First-principles data

gas-phase reaction Si(CH3)3(NHSi(CH3)3) + SiH3NHSiH3 → Si(CH3)3(N(SiH3)2) + Si(CH3)3(NH2), second reactant: a molecular model of an imide bridge; surface modeled: silicon nitride by ωB97M-V//ωB97X-D3(BJ) (remark: not checked against measurements) → ΔG_rxn (100 °C, 1 bar) -5.7 kJ mol⁻¹, ΔG_rxn (200 °C, 1 bar) -7.1 kJ mol⁻¹, ΔG_rxn (300 °C, 1 bar) -8.6 kJ mol⁻¹, ΔG_rxn (400 °C, 1 bar) -10.3 kJ mol⁻¹
gas-phase reaction WF6 + SiH3OH → W(OSiH3)F5 + HF, second reactant: a molecular model of a lone silanol, in its smallest model; surface modeled: silica by ωB97M-V//ωB97X-D3(BJ) (remark: not checked against measurements) → ΔG_rxn (100 °C, 1 bar) -11.2 kJ mol⁻¹, ΔG_rxn (200 °C, 1 bar) -9.8 kJ mol⁻¹, ΔG_rxn (300 °C, 1 bar) -8.4 kJ mol⁻¹, ΔG_rxn (400 °C, 1 bar) -6.9 kJ mol⁻¹